First-principles data

ωB97M-V//ωB97X-D3(BJ) predicts that gaseous Hf(NMe2)3(NEtMe) (name: tris(dimethylamido)(ethylmethylamido)hafnium) (remark: the ion is at best metastable) has a Hf(5d) character of the attached electron's orbital at the anion's equilibrium geometry of 54 %, a Hf(6s) character of the attached electron's orbital at the anion's equilibrium geometry of 22 %, a N(2p) character of the attached electron's orbital at the anion's equilibrium geometry of 4 %, a weight of the relaxed anion's excess-electron orbital outside the span of the occupied free-atom shells of 11 % and a r_rms (added-electron orbital, anion at its optimized geometry) of 2.2 Å.
ωB97M-V//ωB97X-D3(BJ) gives gaseous HfCl3Br (name: bromotrichlorohafnium) a Hf(5d) character of the attached electron's orbital at the anion's equilibrium geometry of 61 %, a Hf(6s) character of the attached electron's orbital at the anion's equilibrium geometry of 18 %, a Cl(3p) character of the attached electron's orbital at the anion's equilibrium geometry of 8 %, a weight of the relaxed anion's excess-electron orbital outside the span of the occupied free-atom shells of 10 % and a r_rms (added-electron orbital, anion at its optimized geometry) of 1.8 Å.
ωB97M-V//ωB97X-D3(BJ) gives gaseous HfFCl (name: chlorofluorohafnium) a Hf(5d) character of the attached electron's orbital at the anion's equilibrium geometry of 90 %, a weight of the relaxed anion's excess-electron orbital outside the span of the occupied free-atom shells of 6 % and a r_rms (added-electron orbital, anion at its optimized geometry) of 1.5 Å.
ωB97M-V//ωB97X-D3(BJ) gives gaseous HfCpF (name: (cyclopentadienyl)fluorohafnium) a Hf(5d) character of the attached electron's orbital at the anion's equilibrium geometry of 76 %, a C(2p) character of the attached electron's orbital at the anion's equilibrium geometry of 11 %, a Hf(6s) character of the attached electron's orbital at the anion's equilibrium geometry of 8 %, a weight of the relaxed anion's excess-electron orbital outside the span of the occupied free-atom shells of 5 % and a r_rms (added-electron orbital, anion at its optimized geometry) of 1.8 Å.
ωB97M-V//ωB97X-D3(BJ) predicts that gaseous HfEt(NMe2) (name: (dimethylamido)(ethyl)hafnium) (remark: more diffuse functions might bind the anion more) has a Hf(5d) character of the attached electron's orbital at the anion's equilibrium geometry of 89 %, a weight of the relaxed anion's excess-electron orbital outside the span of the occupied free-atom shells of 9 % and a r_rms (added-electron orbital, anion at its optimized geometry) of 1.8 Å.
ωB97M-V//ωB97X-D3(BJ) predicts that gaseous HfCl2Br2 (name: dibromodichlorohafnium) has a Hf(5d) character of the attached electron's orbital at the anion's equilibrium geometry of 61 %, a Hf(6s) character of the attached electron's orbital at the anion's equilibrium geometry of 17 %, a Br(4p) character of the attached electron's orbital at the anion's equilibrium geometry of 6 %, a Cl(3p) character of the attached electron's orbital at the anion's equilibrium geometry of 6 %, a weight of the relaxed anion's excess-electron orbital outside the span of the occupied free-atom shells of 10 % and a r_rms (added-electron orbital, anion at its optimized geometry) of 1.8 Å.
ωB97M-V//ωB97X-D3(BJ) gives gaseous HfH(NMe2) (name: (dimethylamido)hydridohafnium) a Hf(5d) character of the attached electron's orbital at the anion's equilibrium geometry of 95 %, a weight of the relaxed anion's excess-electron orbital outside the span of the occupied free-atom shells of 5 % and a r_rms (added-electron orbital, anion at its optimized geometry) of 1.6 Å.
ωB97M-V//ωB97X-D3(BJ) gives gaseous HfMe3 (name: trimethylhafnium) a Hf(5d) character of the attached electron's orbital at the anion's equilibrium geometry of 53 %, a Hf(6s) character of the attached electron's orbital at the anion's equilibrium geometry of 30 %, a weight of the relaxed anion's excess-electron orbital outside the span of the occupied free-atom shells of 10 % and a r_rms (added-electron orbital, anion at its optimized geometry) of 2.5 Å.